With rev-vdW-DF2, we obtain for an ordered monolayer of the alkyne C10H18 (Si-H* + R-C≡CH → Si-CH=CHR*, R = octyl) on Si(110):H (1 H per topmost Si) (4.79 molecules/nm², 2 per cell) (remark: this kind of calculation missed its lab check; such changes were mostly too negative) a coating-induced vacuum level shift without band bending of -1.09 eV.
With optB88-vdW on rev-vdW-DF2 geometries, we obtain for an ordered monolayer of the aminosilane C22H49NSi (O-H* + R-SiMe2(NMe2) → O-SiMe2R* + HNMe2, R = octadecyl) on hydroxylated wurtzite ZnO(0001), with 5.6 bridging OH per nm² (2.22 molecules/nm², 2 per cell) (remark: this kind of calculation missed its lab check; the polar slab has an unscreened field; such changes were mostly too negative) a coating-induced vacuum level shift without band bending of 0.62 eV.
Calculations on an ordered monolayer of the sulfonic acid C18H38O3S (R-SO3H → RSO3* + H*, R = octadecyl, H* on a surface anion) on bare tetragonal SrTiO3(001), TiO2-ended (2.2 molecules/nm², 2 per cell) with rev-vdW-DF2 (remark: this kind of calculation missed its lab check; such changes were mostly too negative) yield a coating-induced vacuum level shift without band bending of -0.13 eV.
With BEEF-vdW on rev-vdW-DF2 geometries, we obtain for an ordered monolayer of the amine C12H27N (R-NH2 → RNH2*, R = dodecyl) on pristine (111) facet of Rh (5.36 molecules/nm², 1 per cell) (remark: this kind of calculation missed its lab check; such changes were mostly too negative) a work function shift relative to the uncoated surface of -3.29 eV.
Calculations on an ordered monolayer of the phosphonic acid C8H19O3P (R-PO(OH)2 → RPO3* + H2, R = octyl) on pristine (110) facet of Ta (4.35 molecules/nm², 1 per cell) with r2SCAN+rVV10 on rev-vdW-DF2 geometries (remark: this kind of calculation missed its lab check; such changes were mostly too negative) yield a work function shift relative to the uncoated surface of -2.38 eV.
Calculations on an ordered monolayer of the carboxylic acid C7HF5O2 (R-COOH → RCOO* + H*, R = pentafluorophenyl, H* on a surface anion) on bare AlN(10-10) (4.32 molecules per nm², 2 per cell) with rev-vdW-DF2 (remark: this kind of calculation missed its lab check; such changes were mostly too negative) yield a coating-induced vacuum level shift without band bending of 0.37 eV.
With r2SCAN+rVV10 on rev-vdW-DF2 geometries, we obtain for an ordered monolayer of the thiol C12H26S (R-SH → RS* + ½ H2, R = dodecyl) on bare Cu(110) (5.58 molecules per nm², 1 per cell) (remark: this kind of calculation missed its lab check; without the metal adatoms that real thiolates bind; such changes were mostly too negative; a thicker slab binds a little more weakly) a work function shift relative to the uncoated surface of -0.66 eV.
Calculations on an ordered monolayer of the thiol C11H24OS (R-SH → RS* + H*, R = 11-hydroxyundecyl, H* on a surface anion) on pristine (101̄0) face of GaN (4.06 molecules/nm², 2 per cell) with BEEF-vdW on rev-vdW-DF2 geometries (remark: this kind of calculation missed its lab check; such changes were mostly too negative) yield a coating-induced vacuum level shift without band bending of -0.85 eV.
Calculations on an ordered monolayer of the sulfonic acid C18H38O3S (R-SO3H → RSO3* + ½ H2, R = octadecyl) on pristine (100) face of TiN (4.48 molecules/nm², 2 per cell) with rev-vdW-DF2 (remark: this kind of calculation missed its lab check; such changes were mostly too negative) yield a work function shift relative to the uncoated surface of 0.71 eV.
With optB88-vdW on rev-vdW-DF2 geometries, we obtain for an ordered monolayer of the sulfonic acid C8H18O3S (R-SO3H → RSO3* + ½ H2, R = octyl) on pristine (111) facet of Pt (3.75 molecules/nm², 1 per cell) (remark: this kind of calculation missed its lab check; such changes were mostly too negative; noisy by about 0.05 eV) a work function shift relative to the uncoated surface of -0.21 eV.
Calculations on an ordered monolayer of the thiol C4H10S (R-SH → RS* + H*, R = butyl, H* on a surface anion) on clean hexagonal La₂O₃(0001) (2.99 molecules/nm², 2 per cell) with BEEF-vdW on rev-vdW-DF2 geometries (remark: this kind of calculation missed its lab check; such changes were mostly too negative; includes a rearrangement of the surface) yield a coating-induced vacuum level shift without band bending of -0.31 eV.
Calculations on an ordered monolayer of the alkyne C10H18 (R-C≡CH → RCC* + ½ H2, R = octyl) on bare Al(111) (4.15 molecules per nm², 2 per cell) with rev-vdW-DF2 (remark: this kind of calculation missed its lab check; such changes were mostly too negative; a thicker slab binds a little more weakly) yield a work function shift relative to the uncoated surface of -1.22 eV.
With rev-vdW-DF2, we obtain for an ordered monolayer of the alcohol C8H18O (R-OH → RO* + H*, R = octyl, H* on a surface anion) on bare rutile SnO2(110) (3.11 molecules per nm², 2 per cell) (remark: this kind of calculation missed its lab check; sensitive to the slab's thickness; such changes were mostly too negative) a coating-induced vacuum level shift without band bending of -1.20 eV.
With rev-vdW-DF2, we obtain for an ordered monolayer of the thiol C6H6S (R-SH → RS* + ½ H2, R = phenyl) on pristine (110) facet of Nb (5.21 molecules/nm², 2 per cell) (remark: this kind of calculation missed its lab check; such changes were mostly too negative) a work function shift relative to the uncoated surface of -1.93 eV.
Calculations on an ordered monolayer of the phosphonic acid C11H23O3P (R-PO(OH)2 → RPO3H* + H*, R = undec-10-enyl, H* on a surface anion) on clean monoclinic WO₃(001) (3.69 molecules/nm², 2 per cell) with BEEF-vdW on rev-vdW-DF2 geometries (remark: this kind of calculation missed its lab check; such changes were mostly too negative; protons moved, so the layer isn't quite the equation's product) yield a coating-induced vacuum level shift without band bending of -1.76 eV.
Calculations on an ordered monolayer of the phosphonic acid C4H11O3P (R-PO(OH)2 → RPO3* + H2, R = butyl) on pristine (111) facet of Ag (3.97 molecules/nm², 2 per cell) with BEEF-vdW on rev-vdW-DF2 geometries (remark: this kind of calculation missed its lab check; such changes were mostly too negative) yield a work function shift relative to the uncoated surface of 0.83 eV.
Calculations on an ordered monolayer of the phosphonic acid C8H19O3P (R-PO(OH)2 → RPO3H* + H*, R = octyl, H* on a surface anion) on uncoated rutile-phase GeO₂(110) (4.2 molecules/nm², 3 per cell) with r2SCAN+rVV10 on rev-vdW-DF2 geometries (remark: this kind of calculation missed its lab check; sensitive to the slab's thickness; such changes were mostly too negative; not every molecule is bonded to the surface; a proton has passed between the heads, so the equation gives their average form) yield a coating-induced vacuum level shift without band bending of -2.46 eV.
Calculations on an ordered monolayer of the thiol C12H26S (R-SH → RS* + ½ H2, R = dodecyl) on bare Pd(111) (4.36 molecules per nm², 2 per cell) with r2SCAN+rVV10 on rev-vdW-DF2 geometries (remark: this kind of calculation missed its lab check; r2SCAN+rVV10's magnetism here may be an artefact; such changes were mostly too negative) yield a work function shift relative to the uncoated surface of -1.60 eV.
Calculations on an ordered monolayer of the carboxylic acid C13H26O2 (R-COOH → RCOO* + H*, R = dodecyl, H* on a surface anion) on bare monoclinic ZrO2(001) (3.73 molecules per nm², 1 per cell) with rev-vdW-DF2 (remark: this kind of calculation missed its lab check; such changes were mostly too negative; the surface may rebuild to a lower form; includes a rearrangement of the surface) yield a coating-induced vacuum level shift without band bending of -1.49 eV.
Calculations on an ordered monolayer of the carboxylic acid C5H10O2 (R-COOH → RCOO* + H*, R = butyl, H* on a surface anion) on bare α-Al2O3(1-102) (2.74 molecules per nm², 2 per cell) with rev-vdW-DF2 (remark: this kind of calculation missed its lab check; such changes were mostly too negative) yield a coating-induced vacuum level shift without band bending of -1.05 eV.
With r2SCAN+rVV10 on rev-vdW-DF2 geometries, we obtain for an ordered monolayer of the amine C4H11N (R-NH2 → RNH2*, R = butyl) on pristine (100) face of TiC (3.57 molecules/nm², 1 per cell) (remark: this kind of calculation missed its lab check; such changes were mostly too negative) a work function shift relative to the uncoated surface of -2.01 eV.
With BEEF-vdW on rev-vdW-DF2 geometries, we obtain for an ordered monolayer of the amine C4H11N (R-NH2 → RNH2*, R = butyl) on bare RuAl(110) (5.32 molecules per nm², 2 per cell) (remark: this kind of calculation missed its lab check; r2SCAN+rVV10's magnetism here may be an artefact; such changes were mostly too negative; its size may be too small, as electrons may leak into the layer) a work function shift relative to the uncoated surface of -3.02 eV.
With r2SCAN+rVV10 on rev-vdW-DF2 geometries, we obtain for an ordered monolayer of the thiol C6H6S (R-SH → RS* + ½ H2, R = phenyl) on bare WC(0001), ending in W (3.9 molecules/nm², 2 per cell) (remark: this kind of calculation missed its lab check; such changes were mostly too negative; a ring has leant over, and binds through its carbons) a work function shift relative to the uncoated surface of -2.17 eV.
Calculations on an ordered monolayer of the carboxylic acid C11H5F17O2 (R-COOH → RCOO* + ½ H2, R = 1H,1H,2H,2H-perfluorodecyl) on bare NiAl(110) (2.89 molecules per nm², 1 per cell) with rev-vdW-DF2 (remark: this kind of calculation missed its lab check; such changes were mostly too negative) yield a work function shift relative to the uncoated surface of 0.14 eV.
Calculations on an ordered monolayer of the amine C12H27N (R-NH2 → RNH2*, R = dodecyl) on pristine (0001) facet of Ti (5.39 molecules/nm², 2 per cell) with r2SCAN+rVV10 on rev-vdW-DF2 geometries (remark: this kind of calculation missed its lab check; r2SCAN+rVV10's magnetism here may be an artefact; such changes were mostly too negative; without spin, though the layer may be magnetic; its size may be too small, as electrons may leak into the layer) yield a work function shift relative to the uncoated surface of -3.20 eV.
With r2SCAN+rVV10 on rev-vdW-DF2 geometries, we obtain for an ordered monolayer of the alcohol C10H5F17O (R-OH → RO* + H*, R = 1H,1H,2H,2H-perfluorodecyl, H* on a surface anion) on pristine (100) face of MgO (2.84 molecules/nm², 1 per cell) (remark: this kind of calculation missed its lab check; such changes were mostly too negative; protons moved, so the layer isn't quite the equation's product) a coating-induced vacuum level shift without band bending of 0.12 eV.
With BEEF-vdW on rev-vdW-DF2 geometries, we obtain for an ordered monolayer of the amine C6H7N (R-NH2 → RNH2*, R = phenyl) on bare rutile TiO2(110) (2.61 molecules per nm², 1 per cell) (remark: this kind of calculation missed its lab check; sensitive to the slab's thickness; such changes were mostly too negative) a coating-induced vacuum level shift without band bending of -1.41 eV.
Calculations on an ordered monolayer of the alcohol C8H18O (R-OH → RO* + ½ H2, R = octyl) on bare Mo(110) (4.77 molecules per nm², 1 per cell) with optB88-vdW on rev-vdW-DF2 geometries (remark: this kind of calculation missed its lab check; such changes were mostly too negative; noisy by about 0.05 eV) yield a work function shift relative to the uncoated surface of -2.08 eV.